First-principles data

## GaInO3 II, substitutional beryllium impurity at the gallium site (Be_Ga), 1 of 6 replaced
HSE06 hybrid DFT results
remark: doubtful
calculated width of the largest electronic gap close to EF: 2.147 eV
net magnetic moment of the simulation cell (spin only): 1 Bohr magnetons
experimental value: undoped GaInO3 (β-Ga2O3 type, C2/m): band gap 3.3 eV (approximate)

## Sn3HfS6Se2 in P3m1, neutral selenium-on-sulfur antisite (Se_S) (site 5 of 6), 36 atoms per supercell
SCAN+rVV10 results
calculated width of the largest electronic gap close to EF: 0.694 eV
calculated HOMO-LUMO gap: 0.694 eV

## HfZr2NbS8 in C2/m, sheet, 1 layer
r2SCAN meta-GGA results
density of electronic states g(E) within roughly 0.2 eV on either side of the Fermi level: 0.328 states/eV per atom

## Zr6AlAs2 in P-62m
HISS results
average volume per atom: 20 Å3/atom

## Cr5MgTe8 in F-43m
PBEsol+DMFT results
long-time d-shell moment in the paramagnet (maximum over sites): 4.455 Bohr magnetons
highest instantaneous on-site magnetic moment of the d electrons: 4.526 Bohr magnetons

## RhIrBaSi2 in I-4m2
DFT (PBEsol) results
density of electronic states g(E) within roughly 0.2 eV on either side of the Fermi level: 0.266 states/eV per atom

## AlSc4YN6(100) slab in C2/m, 14.2-Å-thick slab
r2SCAN meta-GGA results
EA: 2.8 eV

## HgPF6Br in P1
rVV10 results
calculated smallest direct gap: 1.868 eV